Relaxed structures from a DFT study of the reaction OMe* → H2C=O* + H* (ligand's decomposition on a metal; following MeOH → OMe* + H) on bare Al(111)

They can include metastable forms and reference structures, such as a clean host or a free molecule. Learned potentials proposed many of the starting structures, and made any amorphous part.

A slab (Al64CH3O), relaxed in r2SCAN+rVV10 with the first 32 atoms held:
69
Lattice="11.281 0 0 -5.6405 9.7696 0 0 0 22.5" pbc="T T F"
Al 0 1.628 6
Al 2.82 1.628 6
Al 5.641 1.628 6
Al 8.461 1.628 6
Al -1.41 4.071 6
Al 1.41 4.071 6
Al 4.23 4.071 6
Al 7.051 4.071 6
Al -2.82 6.513 6
Al 0 6.513 6
Al 2.82 6.513 6
Al 5.641 6.513 6
Al -4.23 8.956 6
Al -1.41 8.956 6
Al 1.41 8.956 6
Al 4.23 8.956 6
Al 1.41 0.814 8.303
Al 4.23 0.814 8.303
Al 7.051 0.814 8.303
Al 9.871 0.814 8.303
Al 0 3.257 8.303
Al 2.82 3.257 8.303
Al 5.64 3.257 8.303
Al 8.461 3.257 8.303
Al -1.41 5.699 8.303
Al 1.41 5.699 8.303
Al 4.23 5.699 8.303
Al 7.051 5.699 8.303
Al -2.82 8.141 8.303
Al 0 8.141 8.303
Al 2.82 8.141 8.303
Al 5.641 8.141 8.303
Al 2.828 0.004 10.611
Al 5.633 0.004 10.611
Al 8.464 0.003 10.593
Al 11.277 0.003 10.593
Al -1.41 2.445 10.597
Al 4.23 2.434 10.611
Al 1.395 2.451 10.566
Al 7.066 2.451 10.566
Al -2.818 4.883 10.596
Al -0.003 4.883 10.596
Al 2.816 4.887 10.593
Al 5.644 4.887 10.594
Al -1.41 7.31 10.566
Al 1.41 7.323 10.593
Al 4.23 7.327 10.597
Al 7.051 7.323 10.593
Al -0.01 1.632 12.926
Al 8.472 1.632 12.927
Al 2.742 1.674 12.869
Al 5.72 1.674 12.87
Al -1.409 4.07 12.918
Al 1.403 4.077 12.925
Al 4.232 4.093 12.88
Al 7.061 4.079 12.927
Al -2.822 6.502 12.927
Al 0.003 6.5 12.927
Al 2.817 6.511 12.929
Al 5.644 6.512 12.929
Al -4.25 8.945 12.881
Al -1.41 8.864 12.87
Al 1.428 8.944 12.88
Al 4.229 8.959 12.929
O 4.231 0.814 13.928
C 4.231 0.814 15.386
H 3.324 0.315 15.73
H 5.116 0.277 15.731
H 4.253 1.848 15.731

A slab (Al64CH3O), relaxed in r2SCAN+rVV10 with the first 32 atoms held:
69
Lattice="11.281 0 0 -5.6405 9.7696 0 0 0 22.5" pbc="T T F"
Al 0 1.628 6
Al 2.82 1.628 6
Al 5.641 1.628 6
Al 8.461 1.628 6
Al -1.41 4.071 6
Al 1.41 4.071 6
Al 4.23 4.071 6
Al 7.051 4.071 6
Al -2.82 6.513 6
Al 0 6.513 6
Al 2.82 6.513 6
Al 5.641 6.513 6
Al -4.23 8.956 6
Al -1.41 8.956 6
Al 1.41 8.956 6
Al 4.23 8.956 6
Al 1.41 0.814 8.303
Al 4.23 0.814 8.303
Al 7.051 0.814 8.303
Al 9.871 0.814 8.303
Al 0 3.257 8.303
Al 2.82 3.257 8.303
Al 5.64 3.257 8.303
Al 8.461 3.257 8.303
Al -1.41 5.699 8.303
Al 1.41 5.699 8.303
Al 4.23 5.699 8.303
Al 7.051 5.699 8.303
Al -2.82 8.141 8.303
Al 0 8.141 8.303
Al 2.82 8.141 8.303
Al 5.641 8.141 8.303
Al 2.828 0.004 10.611
Al 5.634 0.004 10.611
Al 8.465 0.002 10.593
Al 11.277 0.002 10.593
Al -1.41 2.445 10.596
Al 4.231 2.434 10.611
Al 1.395 2.45 10.566
Al 7.066 2.451 10.566
Al -2.817 4.883 10.596
Al -0.002 4.883 10.597
Al 2.816 4.886 10.593
Al 5.644 4.887 10.593
Al -1.41 7.31 10.566
Al 1.41 7.322 10.594
Al 4.23 7.326 10.597
Al 7.05 7.323 10.593
Al -0.011 1.634 12.926
Al 8.472 1.634 12.925
Al 2.742 1.675 12.87
Al 5.718 1.674 12.871
Al -1.41 4.072 12.919
Al 1.401 4.079 12.927
Al 4.229 4.093 12.88
Al 7.059 4.081 12.925
Al -2.822 6.504 12.925
Al 0.002 6.504 12.926
Al 2.817 6.512 12.93
Al 5.644 6.512 12.928
Al -4.25 8.946 12.88
Al -1.408 8.866 12.869
Al 1.431 8.946 12.88
Al 4.231 8.961 12.929
O 4.227 0.812 13.929
C 4.224 0.809 15.387
H 3.333 0.283 15.73
H 5.125 0.3 15.733
H 4.215 1.843 15.734

A slab (Al64CH3O), relaxed in r2SCAN+rVV10 with the first 32 atoms held:
69
Lattice="11.281 0 0 -5.6405 9.7696 0 0 0 22.5" pbc="T T F"
Al 0 1.628 6
Al 2.82 1.628 6
Al 5.64 1.628 6
Al 8.461 1.628 6
Al -1.41 4.071 6
Al 1.41 4.071 6
Al 4.23 4.071 6
Al 7.051 4.071 6
Al -2.82 6.513 6
Al 0 6.513 6
Al 2.82 6.513 6
Al 5.64 6.513 6
Al -4.23 8.956 6
Al -1.41 8.956 6
Al 1.41 8.956 6
Al 4.23 8.956 6
Al 1.41 0.814 8.303
Al 4.23 0.814 8.303
Al 7.051 0.814 8.303
Al 9.871 0.814 8.303
Al 0 3.257 8.303
Al 2.82 3.257 8.303
Al 5.64 3.257 8.303
Al 8.461 3.257 8.303
Al -1.41 5.699 8.303
Al 1.41 5.699 8.303
Al 4.23 5.699 8.303
Al 7.051 5.699 8.303
Al -2.82 8.141 8.303
Al 0 8.141 8.303
Al 2.82 8.141 8.303
Al 5.64 8.141 8.303
Al 2.828 0.004 10.611
Al 5.633 0.004 10.611
Al 8.465 0.002 10.593
Al 11.278 0.002 10.594
Al -1.41 2.446 10.596
Al 4.23 2.434 10.611
Al 1.394 2.452 10.566
Al 7.066 2.451 10.566
Al -2.818 4.883 10.597
Al -0.003 4.883 10.597
Al 2.816 4.887 10.594
Al 5.644 4.887 10.594
Al -1.41 7.31 10.567
Al 1.41 7.323 10.593
Al 4.231 7.327 10.597
Al 7.051 7.323 10.594
Al -0.011 1.632 12.927
Al 8.471 1.632 12.926
Al 2.741 1.674 12.87
Al 5.719 1.674 12.871
Al -1.41 4.071 12.917
Al 1.401 4.078 12.927
Al 4.23 4.093 12.88
Al 7.059 4.078 12.927
Al -2.822 6.502 12.927
Al 0.002 6.502 12.927
Al 2.817 6.511 12.929
Al 5.644 6.512 12.93
Al -4.249 8.945 12.88
Al -1.41 8.865 12.871
Al 1.43 8.944 12.88
Al 4.231 8.959 12.929
O 4.234 0.813 13.928
C 4.235 0.813 15.387
H 3.346 0.285 15.732
H 5.137 0.305 15.73
H 4.223 1.847 15.732

A slab (Al64CH3O), relaxed in r2SCAN+rVV10 with the first 32 atoms held:
69
Lattice="11.281 0 0 -5.6405 9.7696 0 0 0 25" pbc="T T F"
Al 0 1.628 6
Al 2.82 1.628 6
Al 5.64 1.628 6
Al 8.461 1.628 6
Al -1.41 4.071 6
Al 1.41 4.071 6
Al 4.23 4.071 6
Al 7.051 4.071 6
Al -2.82 6.513 6
Al 0 6.513 6
Al 2.82 6.513 6
Al 5.64 6.513 6
Al -4.23 8.956 6
Al -1.41 8.956 6
Al 1.41 8.956 6
Al 4.23 8.956 6
Al 1.41 0.814 8.303
Al 4.23 0.814 8.303
Al 7.051 0.814 8.303
Al 9.871 0.814 8.303
Al 0 3.257 8.303
Al 2.82 3.257 8.303
Al 5.64 3.257 8.303
Al 8.461 3.257 8.303
Al -1.41 5.699 8.303
Al 1.41 5.699 8.303
Al 4.23 5.699 8.303
Al 7.051 5.699 8.303
Al -2.82 8.141 8.303
Al 0 8.141 8.303
Al 2.82 8.141 8.303
Al 5.64 8.141 8.303
Al 2.828 0.004 10.612
Al 5.633 0.004 10.612
Al 8.465 0.002 10.593
Al 11.278 0.002 10.594
Al -1.41 2.446 10.597
Al 4.23 2.434 10.612
Al 1.394 2.451 10.567
Al 7.065 2.451 10.566
Al -2.818 4.883 10.597
Al -0.003 4.884 10.597
Al 2.816 4.887 10.594
Al 5.644 4.887 10.594
Al -1.41 7.31 10.567
Al 1.41 7.323 10.594
Al 4.231 7.327 10.597
Al 7.051 7.323 10.594
Al -0.011 1.632 12.927
Al 8.472 1.632 12.925
Al 2.741 1.674 12.87
Al 5.719 1.674 12.871
Al -1.41 4.07 12.918
Al 1.402 4.078 12.927
Al 4.23 4.093 12.88
Al 7.06 4.077 12.927
Al -2.822 6.501 12.927
Al 0.003 6.501 12.927
Al 2.817 6.511 12.929
Al 5.645 6.511 12.93
Al -4.249 8.944 12.88
Al -1.41 8.864 12.871
Al 1.429 8.944 12.88
Al 4.23 8.959 12.93
O 4.232 0.813 13.929
C 4.235 0.813 15.387
H 3.343 0.289 15.732
H 5.135 0.303 15.73
H 4.227 1.847 15.732

A slab (Al64CH3O), relaxed in r2SCAN+rVV10 with the first 32 atoms held:
69
Lattice="11.281 0 0 -5.6405 9.7696 0 0 0 25" pbc="T T F"
Al 0 1.628 6
Al 2.82 1.628 6
Al 5.64 1.628 6
Al 8.461 1.628 6
Al -1.41 4.071 6
Al 1.41 4.071 6
Al 4.23 4.071 6
Al 7.051 4.071 6
Al -2.82 6.513 6
Al 0 6.513 6
Al 2.82 6.513 6
Al 5.64 6.513 6
Al -4.23 8.956 6
Al -1.41 8.956 6
Al 1.41 8.956 6
Al 4.23 8.956 6
Al 1.41 0.814 8.303
Al 4.23 0.814 8.303
Al 7.051 0.814 8.303
Al 9.871 0.814 8.303
Al 0 3.257 8.303
Al 2.82 3.257 8.303
Al 5.64 3.257 8.303
Al 8.461 3.257 8.303
Al -1.41 5.699 8.303
Al 1.41 5.699 8.303
Al 4.23 5.699 8.303
Al 7.051 5.699 8.303
Al -2.82 8.141 8.303
Al 0 8.141 8.303
Al 2.82 8.141 8.303
Al 5.64 8.141 8.303
Al 11.261 0.004 10.561
Al 7.059 2.447 10.579
Al -1.405 2.453 10.587
Al 1.421 2.45 10.603
Al -2.808 4.886 10.58
Al -0.008 4.883 10.575
Al 2.81 4.859 10.612
Al 5.647 4.885 10.558
Al -1.405 7.33 10.574
Al 1.398 7.306 10.594
Al 4.214 7.309 10.584
Al 7.037 7.315 10.555
Al -2.816 9.768 10.608
Al 2.815 9.766 10.57
Al 5.623 0.033 10.662
Al 4.243 2.41 10.718
Al -4.339 8.895 12.804
Al -0.011 1.618 12.904
Al 8.55 1.634 12.888
Al -1.403 4.099 12.9
Al 1.345 4.088 12.905
Al 4.288 4.119 12.862
Al 7.111 4.167 12.887
Al -2.829 6.537 12.893
Al -0.022 6.522 12.922
Al 2.798 6.485 12.911
Al 5.626 6.514 12.893
Al -1.452 8.886 12.943
Al 1.414 8.931 12.856
Al 4.194 8.935 12.895
Al 2.694 1.557 12.963
Al 5.893 1.792 13.066
H 2.847 3.204 13.799
O 3.764 0.533 14.099
C 4.919 1.224 14.735
H 5.419 0.494 15.375
H 4.511 2.013 15.37
